First-principles data

- parallel bilayer of boron phosphide on WS2 in AbA Ca stacking, stacking sequence read from the bottom up, capital letters denote anions, lattice-matched by strain: r2SCAN+rVV10 (remark: not checked against measurements) energy relative to AbA Bc stacking 36.03 meV per unit cell, d_int (distance between the layers' facing atomic planes) 3.642 Å, change in electrostatic potential from the bottom vacuum to the top vacuum 120.0 mV, rigid-layer compressional mode frequency 48.7 cm^-1, Δne transferred from the lower to the upper layer -5.10 ×10¹² cm⁻²